First-principles data

We ran r2SCAN + SOC on SrFe₂P₄ (I4/mmm) and found that its magnetocrystalline anisotropy energy per unit volume is 0.056 MJ/m³ and its MCA energy is 0.021 meV per magnetic atom. When GdOBr (P4/nmm) is calculated with r2SCAN + SOC, the magnetocrystalline anisotropy energy per unit volume is -0.18 MJ/m³ and the MCA energy is -0.069 meV per magnetic atom. When Mn2FeRh9 (P4/mmm) is calculated with r2SCAN + SOC, the magnetocrystalline anisotropy energy per unit volume is -0.42 MJ/m³ and the MCA energy is -0.14 meV per magnetic atom. When MnVS₄ (C2/m) is calculated with r2SCAN + SOC, the magnetocrystalline anisotropy energy per unit volume is 0.023 MJ/m³, the MCA energy is 0.0077 meV per magnetic atom, the μ₀H_K is 0.13 T, the κ (magnetic hardness) is 0.39 and the theoretical limit of the magnetic energy product (BH)_max is 32 kJ/m³. When V₆WRu₅ (Cmmm) is calculated with r2SCAN + SOC, the magnetocrystalline anisotropy energy per unit volume is 0.062 MJ/m³ and the MCA energy is 0.010 meV per magnetic atom. When VFeNiRh (Pmmm) is calculated with r2SCAN + SOC, the magnetocrystalline anisotropy energy per unit volume is 0.71 MJ/m³, the MCA energy is 0.11 meV per magnetic atom, the μ₀H_K is 4.2 T, the κ (magnetic hardness) is 2.22 and the theoretical limit of the magnetic energy product (BH)_max is 36 kJ/m³. When Fe₅ZnAl₆ (Cmmm) is calculated with r2SCAN + SOC, the magnetocrystalline anisotropy energy per unit volume is 0.16 MJ/m³, the MCA energy is 0.032 meV per magnetic atom, the μ₀H_K is 1.7 T, the κ (magnetic hardness) is 1.90 and the theoretical limit of the magnetic energy product (BH)_max is 11 kJ/m³. When VRh₂Pd (P4/mmm) is calculated with r2SCAN + SOC, the magnetocrystalline anisotropy energy per unit volume is 0.0052 MJ/m³ and the MCA energy is 0.0018 meV per magnetic atom. When VNi9Ga2 (P4/mmm) is calculated with r2SCAN + SOC, the magnetocrystalline anisotropy energy per unit volume is -0.021 MJ/m³ and the MCA energy is -0.0035 meV per magnetic atom. When Ti₂VZn₂ (C2/m) is calculated with r2SCAN + SOC, the magnetocrystalline anisotropy energy per unit volume is 0.013 MJ/m³ and the MCA energy is 0.0060 meV per magnetic atom. We ran r2SCAN + SOC on HfCoIn (Cmcm) and found that its magnetocrystalline anisotropy energy per unit volume is 0.29 MJ/m³ and its MCA energy is 0.098 meV per magnetic atom. We ran r2SCAN + SOC on SrFe₃Si₂ (P6₃/mmc) and found that its magnetocrystalline anisotropy energy per unit volume is 0.20 MJ/m³, its MCA energy is 0.043 meV per magnetic atom, its μ₀H_K is 0.73 T, its κ (magnetic hardness) is 0.72 and its theoretical limit of the magnetic energy product (BH)_max is 100 kJ/m³. We ran r2SCAN + SOC on Ti6CoZn (I4/mmm) and found that its magnetocrystalline anisotropy energy per unit volume is 0.025 MJ/m³ and its MCA energy is 0.020 meV per magnetic atom. When Sr8Cr3RuO16 (I422) is calculated with r2SCAN + SOC, the magnetocrystalline anisotropy energy per unit volume is 0.26 MJ/m³ and the MCA energy is 0.15 meV per magnetic atom. When V₁₂ZnSn₃ (Pmmm) is calculated with r2SCAN + SOC, the magnetocrystalline anisotropy energy per unit volume is 0.019 MJ/m³ and the MCA energy is 0.0024 meV per magnetic atom. We ran r2SCAN + SOC on ungemachite (K₃Na₈Fe(NO₃)₂(SO₄)₆·6H₂O) and found that its magnetocrystalline anisotropy energy per unit volume is 0.00 MJ/m³ and its MCA energy is 0.0002 meV per magnetic atom.